First-principles data

Q: What does rev-vdW-DF2 give for solid Fe(C7H9O2)3 (C7H9O2 has SMILES CC(=O)C1=C([O-])CCC1) (molecular solid, P21/c, 4 f.u. per primitive cell, assumed isostructural with the aluminum analogue)?
A: The crystal density is 1.492 g/cm^3 and the lattice repeat distance along the unique axis is 15.537 Å.

Task: estimate the GGA-PBEsol result for a-Mo60Si15O25 (liquid-quenched) (remark: a learned potential made the glass).
Answer: mass density ρ 8.10 g/cm^3

Q: What does GGA-PBEsol give for a-Mo54Si36N10 (liquid-quenched) (remark: a learned potential made the glass)?
A: The mass density ρ is 7.66 g/cm^3.

Q: What does GGA-PBEsol give for randomly placed Ru atoms on Ni sites in NiAl (Pm-3m) (6.1 per 100 lattice sites, or 12% of the Ni sites)?
A: The calculated density is 6.32 g/cm^3 and the volume change relative to the perfect crystal with the same number of lattice sites (uncertainty at least 0.5 percentage points) is 2.3 %.

Task: estimate the GGA-PBEsol result for a-Ir36Ta24N40 (liquid-quenched) (remark: some light atoms bonded to each other; its elements have begun to separate, so it may depend on the cell's size; not fully relaxed; a learned potential made the glass).
Answer: mass density ρ 14.6 g/cm^3

Task: estimate the r2SCAN+rVV10 result for tetragonal P42/nmc HfO2 in which N replaces 1.56% and H replaces 1.56% of the anions (Hf32O62NH periodic cell, no epitaxial constraint, relaxed lattice).
Answer: theoretical density 10.595 g/cm^3 and effective polar phonon wavenumber 150 1/cm